crystal  symmetry  system  theory  remark  result
one Pt atom adsorbed on 4% biaxially tensile-strained free-standing pristine monolayer h-BN  -  -  r²SCAN+rVV10  not checked against measurements  ΔE‡ for passage through the sheet, relative to the landing site 4.73 eV
free-standing (0001) film of 6 cation layers cut from layered hexagonal (P63/mmc) ZnO  -  indices based on a 3.4 × 3.4 × 4.4 Å unit cell, bare surfaces  r²SCAN+rVV10  not checked against measurements; the k-mesh can miss a band edge  electron affinity from the bulk CBM, averaged over both surfaces 4.27 eV
surface reaction MoO$_2$Br$_2$(ads) + Si(ads) → MoO$_2$Br(ads) + SiBr(ads) on Mo(110) bearing 10.7 preadsorbed Si per nm²  -  surface cell area 1.12 nm²  RPBE//rev-vdW-DF2  an adsorbed state may be short-lived; the surface itself rearranges; only an estimate, as no saddle converged  reaction barrier referenced to the separately adsorbed reactants 0.73 eV
gaseous MoOFCl  -  name: chlorofluorooxomolybdenum  ωB97X-D3(BJ)  -  spin population (Hirshfeld) of the fluorine atom 0.07; spin population (Hirshfeld) of the chlorine atom 0.11
diamond (carbon)  -  Na substitutional, minimum-energy configuration at every charge state  DD-r²SCAN  -  isotropic elastic dipole in charge state 0 (positive for lattice expansion) 30.4 eV
amorphous indium-zinc oxide (2:1 In:Zn)  -  11 O atoms (those within 4 Å of the defect) at interstitial H (charge -1; as H on metal; nearest metals Zn at 1.7 Å, In at 2.0 Å, Zn at 2.7 Å, In at 2.8 Å and In at 3.2 Å)  DFT (r2SCAN)  not checked against measurements; a learned potential made the glass; usually not the lowest form at this charge; without the cell's charged background, about 0.2 eV higher per unit of positive charge  site-averaged initial-state O 1s CLBE shift relative to the same sites without the defect 0.01 eV
gas-phase dissociative electron attachment e⁻ + ZrCpCl2 → ZrCl2 + Cp⁻  -  -  CCSD(T)//ωB97X-D3(BJ)  not checked against measurements  0 K thermochemical threshold energy 3.10 eV
bare Co(0001)  -  I atom (bonded to 3 Co of the surface; one of 2 alike) of reacted SiH2I2 (split into SiH (on Co), H (on Co) and 2 × I (on Co)), coverage 1.19 per nm²  r²SCAN on r²SCAN+rVV10 geometries  other products may be lower  atoms-in-molecules (AIM) charge on I in the ground state -0.32 e; atoms-in-molecules (AIM) charge on I with the core vacancy present and its charge counted 0.03 e; extra electrons in the adsorbate's Bader volumes with the core hole relative to the ground state (overestimate of charge transfer) 0.75
clean RuAl(110) surface  -  surface Ru atom (bonded to H, 6 Al and 4 Ru, and to 2 B of the adsorbate; 0.2 Å above the adsorbate-free surface's top heavy atom) beside reacted B2H6 (split into B2H4 (on Ru) and 2 × H (on Ru)), adsorbed at an areal density of 1.00/nm²  PBEsol ΔSCF on r²SCAN+rVV10 geometries  its lab check passed, but had no case like this; its calibration, in a metal, may not carry over; other products may be lower  Ru 3d5/2 binding energy (referenced to the Fermi level, calibrated to one measured line) 279.25 eV
bixbyite indium sesquioxide  Ia$\bar{3}$  Cu incorporated on the In sublattice, charge 0, spin 1, on the In site with 6 O at a mean 2.18 Å, about S6 symmetry, nucleus: Cu with 6 O at 2.05 to 2.06 Å, part of the defect and with the most spin  r²SCAN on HSE06 geometries  not checked against measurements  nuclear quadrupole coupling constant e²qQ/h of ⁶³Cu 1.61 MHz
H-terminated Si(111) (one H per top Si atom) with 5.2 H per nm² replaced by Br  -  reaction H(surface) + 1/2 Br2(g) → Br(surface) + 1/2 H2(g), 1.15 nm² surface cell  RPBE//r²SCAN+rVV10  r2SCAN+rVV10 missed its lab check on metals  mean ΔE$_{rxn}$ from zero up to this coverage -1.04 eV
YCuPb  P63mc  r2SCAN structure  hybrid DFT (HSE06)  -  Sharvin conductance per unit area through the (0001) plane 0.0666 ×10¹⁵ S/m²; Sharvin conductance per unit area through the (10$\bar{1}$0) plane 0.109 ×10¹⁵ S/m²; Sharvin conductance per unit area through the (11$\bar{2}$0) plane 0.113 ×10¹⁵ S/m²; Sharvin conductance per unit area through the (10$\bar{1}$1) plane 0.103 ×10¹⁵ S/m²